Mn4FeGe3 [P-31m] by r²SCAN → G-modulus 60 GPa, Young's modulus 152 GPa
Li$_{2}$KPS$_{4}$ [I-42m, tetragonal], H$_{\mathrm{i}}$ by the study of a defect in DD-RSH-CAM (on r2SCAN+rVV10's structures) → defect acceptor level above the VBM (DD-RSH-CAM) 3.22 eV, DD-RSH-CAM depth of the defect's deepest level from the nearer band edge 1.33 eV, interstitial H donor level below the CBM (DD-RSH-CAM) 1.33 eV
CuZr$_{4}$Ge [P4/mcc, tetragonal], (221) slab by r²SCAN → surface energy γ 1.94 J/m2
L12 TiZn3 [Pm-3m], no spin by r²SCAN → ΔE$_{f}$ -0.22 eV per atom